Cd3Hg2Te5 (R3m), under biaxial strain of -1% in the (100) plane by DFT-PBE -> E(ε) − E(0) 1.475 meV atom⁻¹, direction-averaged in-plane stress σip (positive for tension) -0.593 GPa
Si2CGe (Pm), under biaxial strain of -2.25% in the (001) plane by PET-MAD-S 1.6 (machine-learned potential) -> E(ε) − E(0) 14.13 meV atom⁻¹, direction-averaged in-plane stress σip (positive for tension) -6.934 GPa